DFT results

h-BN (space group P63/mmc), C on N's site next to a vacancy of B, at the measured lattice, charge -1, spin 1/2, about C1 symmetry by PBEsol on HSE06 geometries (remark: a lower, rearranged state exists) → total spin population on the B atoms 0.22 electrons, total spin population on the C atoms 0.53 electrons, total spin population on the N atoms 0.25 electrons
4H-SiC (space group P63mc), B on C's site next to Cl on C's site, 4H polytype, charge -1, spin 1/2, on the hexagonal site of C and the quasi-cubic site of C, about C1 symmetry by PBEsol on HSE06 geometries → total spin population on the B atoms 0.00 electrons, total spin population on the C atoms 0.33 electrons, total spin population on the Cl atoms 0.02 electrons, total spin population on the Si atoms 0.65 electrons